DFT results

According to r2SCAN meta-GGA, platinum gold phosphide (Pt<sub>4</sub>Au<sub>5</sub>P) [Cmmm] has an average volume per atom of 16.4 Å^3/atom. According to r2SCAN meta-GGA, a (015)-oriented surface of tungsten manganese boride (WMn<sub>2</sub>B<sub>4</sub>) [Immm] has a specific surface energy of 2.13 J/m2.